crystal  symmetry  method  Si 3p orbital occupancy per atom  mean energy of the filled silicon 3p states measured from the Fermi level [eV]
GeSiY  Cmcm, No. 63  r²SCAN  2.9  -2.90